Calculated properties

[rev-vdW-DF2 on r2SCAN+rVV10 geometries] amorphous organosilicate dielectric (SiCOH) averaging 0.67 methyl groups per silicon atom (simulated as Si27C18O45H54), one He atom, deepest energy well in a single cell, centered 2.35 Å from the closest atom of the undisturbed matrix, with a closest contact of 2.47 Å between He and H (remark: not checked against measurements; the glass is a bond-switching model): solution energy (from the free gas, negative if bound) = -0.04 eV
[harmonic transition-state theory on RPBE//rev-vdW-DF2] the reaction SiH4* + Cl* → SiH3* + HCl* on Si-terminated C54-TiSi2(111) precovered with 7.3 Cl per nm², 1.36 nm² cell (remark: the surface itself rearranges; the layer rearranges into a lower form than its reference; an adsorbed state may be short-lived; the layer has a lower arrangement that the search missed; the layer rearranges into a higher form than its reference, and a lower one may exist; may include a further rebuilding of the surface; a lower path may have been missed): log10 of the forward rate constant in s⁻¹ (200 °C, per site at unit coverages) = -8.4, log10 of the forward rate constant in s⁻¹ (300 °C, per site at unit coverages) = -5.1, log10 of the forward rate constant in s⁻¹ (400 °C, per site at unit coverages) = -2.8, log10 of the backward rate constant in s⁻¹ (300 °C, per site at unit coverages) = -4.1
[transition-state theory on r2SCAN+rVV10] bare Ru(0001), reaction [C4H9S]* + HfCp2Cl2 → Cl* + [C4H9S]Hf(C5H5)2Cl (HfCp2Cl2 = dichlorobis(cyclopentadienyl)hafnium) at a full inhibitor layer of butanethiol (bound by BuSH → C4H9S* + ½ H2; 5.7 per nm²), less one molecule per cell,, 1.57 nm² cell, gas at 10 Pa (remark: not checked against measurements; a higher saddle may lie on the way; from a constrained structure, not a true saddle; with estimated vibrations): log10 of the net rate per site in s⁻¹, ignoring competing reactions (150 °C) = -32.7, log10 of the net rate per site in s⁻¹, ignoring competing reactions (250 °C) = -26.9, log10 of the net rate per site in s⁻¹, ignoring competing reactions (350 °C) = -22.9
[LAK on r2SCAN geometries] a-InGaZnO4 (cooling rate 3 K/ps), Ga atom (bonded to 5 O at 1.87 to 2.13 Å) (the higher in coupling of 2 such), quenched, defect-free, sample ID 3 (remark: such values missed their lab check; a learned potential made the glass): quadrupole coupling C_Q of ⁷¹Ga = -15.1 MHz
[RPBE//r2SCAN+rVV10] (01-12) facet of InF3, reaction In(HCOO)* + F* + HCOOH(g) → In(HCOO)2* + HF(g) at a top In atom (originally bonded to 6 F), 1.17 nm² supercell (remark: not checked against measurements; a state may be metastable): reaction energy of the ligand's uptake = 0.41 eV
[PBEsol on r2SCAN geometries] monolayer MoS2, one impact of a neutral 5 eV Cl atom, incident along the normal, on a line that passes 1.44 Å from S at the top and 1.89 Å from S at the top, slab at 0 K, at the moment of the greatest force on the projectile (remark: not checked against measurements; one trajectory, not a mean): potential energy (relative to the slab at rest and the projectile far away) = 2.89 eV
[r2SCAN-D4//ωB97X-D3(BJ)] gas-phase dissociation AlMe → Al + CH3 (remark: not checked against measurements): bond dissociation energy at 0 K = 2.80 eV
[rev-vdW-DF2] Mo3Si(110) slab with one As atom substituted at the Mo site 1.5 Å below its Si-terminated surface, As displaced from the lattice site after relaxation: height of As above the clean surface's top atoms = -0.32 Å, displacement of As from the lattice site = 1.21 Å, distance from As to the nearest Si = 2.43 Å, distance from As to the nearest Mo = 2.59 Å, Bader charge of As = -0.65 e, largest displacement of a host atom = 0.23 Å
[r²SCAN] B-doped wurtzite GaN with B on 8.33% of cation sites, (0001)-oriented film at +3% epitaxial strain, biaxial, one Ga44B4N48 special quasirandom structure, uniform switching through the hexagonal layered (h-BN-type) phase (remark: not checked against measurements): switching barrier = 381.6 meV per formula unit, energy of the reversed state relative to the start, with the dopants left in place = -0.1 meV per formula unit
[HSE06 on r2SCAN geometries] a-In-Ga-O (cation ratio In:Ga = 1:2), Ga atom (bonded to 4 O; 3.79 Å from the defect) at interstitial H (charge -1; as H on metal; nearest metals In at 1.8 Å, In at 2.0 Å, Ga at 2.8 Å, In at 3.0 Å and In at 3.6 Å) (remark: such values missed their lab check; a learned potential made the glass; usually not the lowest form at this charge; includes a lasting rearrangement of the glass): quadrupole coupling C_Q of ⁷¹Ga = 19.8 MHz
[PBEsol ΔSCF on r2SCAN+rVV10 geometries] CH3-functionalized a-SiO2 with 4.1 Si-CH3 sites per nm², N atom (in a molecule with no bond to the surface; bonded to 2 H and C; donating an H bond to O) of intact adsorbed (3-aminopropyl)triethoxysilane, coverage = 0.69/nm2 (remark: not checked against measurements; one small patch, and a learned potential made the glass): core-level N 1s binding-energy shift (relative to N bonded to 2 H and C in gaseous APTES) = -1.27 eV
[binary-encounter-Bethe (BEB) theory on Hartree-Fock orbitals with an ωB97M-V threshold] gaseous MgH(OH), name: hydrido(hydroxo)magnesium (remark: not checked against measurements): electron-impact ionization rate coefficient (Maxwellian electrons, kT = 2 eV) = 1.6e-16 m³/s, electron-impact ionization rate coefficient (Maxwellian electrons, kT = 3 eV) = 1.3e-15 m³/s, electron-impact ionization rate coefficient (Maxwellian electrons, kT = 5 eV) = 8.4e-15 m³/s, electron-impact ionization rate coefficient (Maxwellian electrons, kT = 10 eV) = 4e-14 m³/s
[PBE0-D3(BJ)//ωB97X-D3(BJ)] gas-phase dissociative electron attachment e⁻ + In(iPr)2 → In(iPr) + iPr⁻ (remark: not checked against measurements): thermochemical threshold energy at 0 K = 1.15 eV
[RPBE//rev-vdW-DF2] CHCHCHCCCHO* + O* → CCHCHCCCHO* + OH* step on the (211) surface of Rh: activation barrier from the separately adsorbed reactants = 1.45 eV
[harmonic transition-state theory on rev-vdW-DF2] TiSi(210) surface reaction SiBrI3* → SiI3* + Br* (Si-terminated slab, cell edges b < c < a) (remark: this method missed its lab check on barriers; it probably has a faster way to split; no saddle was found on the path): log10 of the reaction probability per collision from the gas (300 °C) = 0.0
[harmonic transition-state theory on RPBE//rev-vdW-DF2] BHN(CH3)2(a) → N(CH3)2(a) + BH(a) on the tungsten (110) surface: log10 of the forward rate constant in s⁻¹ (200 °C) = 0.2, log10 of the forward rate constant in s⁻¹ (300 °C) = 2.5, log10 of the forward rate constant in s⁻¹ (400 °C) = 4.1, log10 of the backward rate constant in s⁻¹ (300 °C, per site at unit coverages) = 5.3